DFT results

At the DFT-PBEsol level, ordered Sc₀.₇₅In₀.₂₅N (space group C2/m) (-1.5% equibiaxial strain in (001), other strain components zero) shows a theoretical bandgap of 0.59 eV.

At the PBE+D3(BJ) level, CrVS₄ (space group P6̄m2) (biaxially strained by -1.5% in the (0001) plane) shows a DOS near EF (about ±0.2 eV) of 0.379 states/eV per atom, a near-EF spin polarization of -12.16 %, a maximum spin magnetic moment on a single atom of 0.461 Bohr magnetons, a strain energy per atom of 6.393 meV per atom and an average in-plane stress (tensile positive) of -3.890 GPa.

According to DFT-PBE, bcc Fe (space group Im-3m) has a DOS near EF (about ±0.2 eV) of 0.969 states/eV per atom, an avg. Fermi velocity vF of 3.949 10⁵ m/s, a near-EF spin polarization of 45.92 %, a G_Hill of 82.32 GPa, a Hill-averaged Young's modulus of 215.4 GPa and an elastic stiffness constant C11 of 273.1 GPa. When it is measured, the shear modulus is 81.6 GPa (293 K, soft), the Young's modulus is 200 GPa (α) and the C11 is 226 GPa (α, 298 K).

According to PBE+D3(BJ), ordered In₀.₂₅Ga₀.₇₅Se (space group P3m1) (remark: without LO-TO splitting) has a maximum zone-center phonon frequency (no LO-TO splitting) of 303 cm⁻¹.

According to GFN1-xTB (tight binding), ordered Cd₀.₅Zn₀.₅Ga₂O₄ (space group F4̄3m) (uniaxially strained by +3% along [001]) has a strain energy per atom of 1.718 meV per atom and a uniaxial stress (tension positive) of 1.576 GPa.

At the GW (G0W0 from PBE) level, β-cristobalite silicon dioxide (space group Fd3̄m) shows a theoretical bandgap of 8.51 eV. Experimentally, SiO2 (phase not stated) has a band gap of 9.0 eV (indirect).

According to DFT-r2SCAN, PtNi3Ge2Si2 (space group Pm) (-0.75% biaxial strain in the (001) plane) has a DOS near EF (about ±0.2 eV) of 0.296 states/eV per atom.

According to SevenNet-0 (machine-learned potential), TaVN₂ (space group P3m1) (remark: without LO-TO splitting) has a maximum zone-center phonon frequency (no LO-TO splitting) of 508 cm⁻¹.

At the HSE03 level, B3NAsSb (space group P3m1) shows a theoretical bandgap of 0.00 eV.

According to LDA (VWN), zinc-blende SiGe (space group F-43m) has a theoretical bandgap of 0.53 eV. Experiment gives Si0.5Ge0.5 (alloy, amorphous) an optical gap of 1.43 eV (film, hydrogenated a-Si,Ge:H, about 50 at.% Ge, magnetron sputtered, Tauc plot).

According to DFT-PBE, ordered ScIn₀.₅Ga₀.₅O₃ (space group P6̄m2) has an effective mass of electrons of 0.41 m_e.

At the GFN1-xTB (tight binding) level, ordered Sn₀.₁Si₀.₄Ge₀.₅ (space group I4̄m2) (+3% equibiaxial strain in (001), other strain components zero) shows a strain energy per atom of 19.94 meV per atom and an average in-plane stress (tensile positive) of 4.052 GPa.